Computed values

Crystal, Symmetry, System, Functional, Remark, Electron affinity χ [eV], experimental value
NaCl-type BaS (110), -, 13.7 Å film, DFT (PBE), -, 1.92, "BaS (cubic, Fm-3m): electron affinity = 0.84 eV (800 K)"
diamond-cubic Ge (001), -, "8.5 Å film, hydrogen-capped", DFT (PBEsol), -, 3.60, -
Sc3C2F, P-3m1, "(11-20) surface, 8.3 Å film", vdW-DF2, -, 2.60, -
β-Ge3N4 (0001), P6_3/m, 7.7 Å film, DFT (PBEsol), -, 5.14, -
GeBiScTe4, -, "neutral scandium-site vacancy (VSc) in a sheet, 28-atom cell", WC, "doubtful: the cell, or its vacuum, may be too small for this result", 5.31, -
BiScSTe2, -, sheet, rVV10+U, doubtful, 5.14, -
ferroelectric orthorhombic HfO2 (100), -, 10.4 Å film, HSE06@PBE, -, 2.42, HfO2 (phase not stated): electron affinity = 2.7 eV
PbBr2, P3m1, "two-dimensional crystal, 1 layer", r2SCAN+rVV10, -, 4.06, -
rutile SnO2 (001), P4_2/mnm, 6.4 Å film, DFT (PBEsol), -, 6.05, SnO2 (P42/mnm): electron affinity = 4.3 eV
AgCl, -, "(001)-oriented film, about 11 Å thick, with Li for the outermost Ag", vdW-DF-cx, -, 3.32, -
InGaBi2, P3m1, "(11-20) surface, 6.9 Å film", DFT (PBE), -, 3.94, -
Na3VO4 (100), I-42m, 12.5 Å film, DFT (r2SCAN), -, 2.67, -
CsCNS, -, "(100)-oriented film, about 8 Å thick", HSE06@PBE, -, 1.18, -
zinc-blende SiGe, F-43m, "(110) surface, 7.8 Å film, hydrogen-capped", revTPSS, -, 3.44, -
gamma-LiAlO2 (001), -, 4.7 Å film, LAK, -, 2.41, -
InGa5S6, -, sheet, HSE06@PBE, doubtful, 3.59, -
InAlS2, -, sheet, PBE+D3, doubtful, 4.74, -
ilmenite-type LiNbO3, R-3, "(0001) surface, 18.9 Å film", PBE+D2, -, 2.69, LiNbO3 (R3c): electron affinity = 1.5 eV
CaFCl (11-20), P6_3/mmc, 9.8 Å film, r2SCAN+rVV10, -, 1.09, -
TiGe (0001), P6_3/mmc, 7.6 Å film, DFT (PBEsol), -, 4.51, -
MgGeAs2, I-42d, "(110) surface, 10.6 Å film", hybrid DFT (HSE06), -, 4.11, -
SnBiSbTe4, R3m, "two-dimensional crystal, 1 layer", DFT-LDA, -, 4.55, -
AgPS3, C2/m, "(110) surface, 11.3 Å film", PBE+D3, -, 4.27, -
MgZn2Te3 (11-20), P3m1, 8.7 Å film, DFT (PBEsol), -, 3.41, -